Simulation summary

Calculations on the (110) facet of full-Heusler Co2SnV (slab thickness = 4.3 Å) with PBE yield a net magnetic moment of 0.0 μB/atom. With rev-vdW-DF2, we obtain for a free-standing 2D crystal of Cl6CoIr (space group #5) (thickness 1 layer) a calculated smallest direct gap of 1.055 eV. With PBEsol, we obtain for a neutral Si-site vacancy (VSi) (site 11 of 11) in Si11Sn (space group #8) (in the silicon-rich limit, using a cell of 36 atoms) (remark: doubtful: it includes the strain energy of another functional's geometry) a formation energy of 1.3 eV. Calculations on a neutral Sn antisite on the Ge site (SnGe) in ordered Sn0.5Ge0.5 (space group #186) (calculated in a cell of 36 atoms) with PBEsol yield a density of states within about 0.4 eV of the Fermi level of 0.087 states/eV per atom. With PBEsol, we obtain for ordered K0.4Na0.6Cl (space group #139) a volume of 26 Å³/atom. Calculations on a neutral Sb antisite on the In site (SbIn) in ordered In0.5Al0.5As0.5Sb0.5 (space group #156) (36-atom supercell, referenced to the pure elements) with SCAN (remark: doubtful: it includes the strain energy of another functional's geometry) yield a formation energy of 1.7 eV. Calculations on a neutral O-site vacancy (VO) (site 5 of 6) in Ba2O9SrTi3 (space group #25) (calculated in a cell of 30 atoms) with PBE yield a mean outward shift of the defect site's first shell of neighbours of 0.110 Å and a largest shift of a host atom of 0.117 Å. With PBEsol, we obtain for B8LaLu (space group #26) a formation energy of -0.6 eV/atom.